Simulation summary

Within PBEsol, the LaLu(11-20) surface (P-6m2) (thickness t = 7.1 Å) is found to have a surface energy γ of 0.95 J/m².
the PdCo2(110) surface (I4/mmm) (thickness t = 5.5 Å) was studied in PBEsol, where its density of states within about 0.2 eV of the Fermi energy equals 1.116 states/eV per atom, its spin polarization near the Fermi level equals -69.90 % and its largest atomic spin magnetic moment equals 1.922 μB.
MoWSi2C4 (P3m1) was studied in LDA, where its density of states within about 0.4 eV of the Fermi energy equals 0.387 states/eV per atom.
Ti5TaAl2C4 (P3m1) was studied in PBEsol, where its unit cell dimension a equals 3.064 angstrom and its c equals 18.50 angstrom.
Within PW91, a (111) film of Co (about 14 Å thick) is found to have a magnetization M of 1.66 μB/atom.
the L10 ZnPd(101) surface (thickness t = 4.4 Å) was studied in PBE, where its density of states within about 0.2 eV of the Fermi energy equals 0.322 states/eV per atom.
Within revPBE, GaZnPtSr (R3m) is found to have a density of states within about 0.2 eV of the Fermi energy of 0.446 states/eV per atom and an average electron speed at the Fermi level of 6.080 10⁵ m/s.
Within r²SCAN, the (101) surface of SrCo2As2 (I4/mmm) (7.4 Å film) is found to have a density of states within about 0.2 eV of the Fermi energy of 0.431 states/eV per atom, a spin polarization near the Fermi level of -35.35 % and a largest atomic spin magnetic moment of 0.581 μB.